glassy lanthanum titanium oxide (Ti/(La+Ti) = 0.46) by r2SCAN+rVV10 (remark: a learned potential made the glass) -> density ρ 5.34 g cm⁻³
glassy gallium germanium oxide (Ge/(Ga+Ge) = 0.3) by r2SCAN+rVV10 (remark: a learned potential made the glass) -> density ρ 4.94 g cm⁻³
glassy IGZO (Zn:In:Ga = 59:33:8) by r2SCAN+rVV10 (remark: a learned potential made the glass) -> density ρ 6.085 g cm⁻³, Young modulus 97.997 GPa, cation coordination number (mean) 4.587, mean nearest-neighbour bond distance 2.041 Å, energy of formation from the elements -1.663 eV/atom
glassy aluminum silicon tantalum oxide (Si/(Al+Si+Ta) = 0.29, Ta/(Al+Si+Ta) = 0.21) by a learned potential -> density ρ 3.753 g cm⁻³, number of atoms per unit volume 72.225 atoms/nm³, mean coordination number (CN) of cations 4.423
glassy tin tungsten indium oxide (W/(Sn+W+In) = 0.13, In/(Sn+W+In) = 0.12) by r2SCAN+rVV10 (remark: a learned potential made the glass) -> density ρ 6.638 g cm⁻³, Young modulus 120.521 GPa, cation coordination number (mean) 5.804, mean nearest-neighbour bond distance 2.051 Å, energy of formation from the elements -1.818 eV/atom
glassy indium silicon tin oxide (Si/(In+Si+Sn) = 0.18, Sn/(In+Si+Sn) = 0.08) by r2SCAN+rVV10 (remark: a learned potential made the glass) -> density ρ 6.130 g cm⁻³, Young modulus 104.566 GPa, cation coordination number (mean) 5.388, mean nearest-neighbour bond distance 2.080 Å, energy of formation from the elements -2.023 eV/atom
glassy IZO (In:Zn = 55:45) by r2SCAN+rVV10 (remark: a learned potential made the glass) -> density ρ 6.389 g cm⁻³, Young modulus 98.079 GPa, cation coordination number (mean) 4.962, mean nearest-neighbour bond distance 2.095 Å, energy of formation from the elements -1.666 eV/atom
amorphous Ti56Ta44 oxide by r2SCAN+rVV10 (remark: a learned potential made the glass) -> density ρ 5.90 g cm⁻³
glassy Ge-Te-S-Se (26 at.% Te, 24 at.% S and 20 at.% Se, balance Ge) by r2SCAN+rVV10 (remark: a learned potential made the glass) -> density ρ 4.22 g cm⁻³
glassy Se-Ge-Sb (25 at.% Ge and 20 at.% Sb, balance Se) by r2SCAN+rVV10 (remark: a learned potential made the glass) -> density ρ 4.86 g cm⁻³
glassy hafnium yttrium oxide (Hf₀.₈₉Y₀.₁₁O₁.₉₄₅) by r2SCAN+rVV10 (remark: a learned potential made the glass) -> density ρ 9.20 g cm⁻³
glassy hafnium aluminum lanthanum oxide (Al/(Hf+Al+La) = 0.18, La/(Hf+Al+La) = 0.15) by r2SCAN+rVV10 (remark: a learned potential made the glass) -> density ρ 8.00 g cm⁻³
glassy HfSiON (18.8 at.% Hf, 15.4 at.% Si, 60.5 at.% O and 5.3 at.% N) by r2SCAN+rVV10 (remark: a learned potential made the glass) -> density ρ 6.282 g cm⁻³, Young modulus 118.558 GPa, cation coordination number (mean) 5.131, mean nearest-neighbour bond distance 1.939 Å, energy of formation from the elements -3.166 eV/atom
glassy Te-Se-Ge (11 at.% Se and 9 at.% Ge, balance Te) by r2SCAN+rVV10 (remark: a learned potential made the glass) -> density ρ 5.466 g cm⁻³, Young modulus 18.715 GPa, mean coordination number 2.357, mean nearest-neighbour bond distance 2.732 Å, energy of formation from the elements 0.072 eV/atom
glassy silicon aluminum phosphorus oxide (Si₀.₇₉Al₀.₁₃P₀.₀₈O₁.₉₇₅) by r2SCAN+rVV10 (remark: a learned potential made the glass) -> density ρ 2.331 g cm⁻³, Young modulus 71.625 GPa, cation coordination number (mean) 4.005, mean nearest-neighbour bond distance 1.629 Å, energy of formation from the elements -2.926 eV/atom
glassy silicon aluminum magnesium oxide (Al/(Si+Al+Mg) = 0.29, Mg/(Si+Al+Mg) = 0.08) by a learned potential -> density ρ 2.393 g cm⁻³, number of atoms per unit volume 71.591 atoms/nm³, mean coordination number (CN) of cations 4.114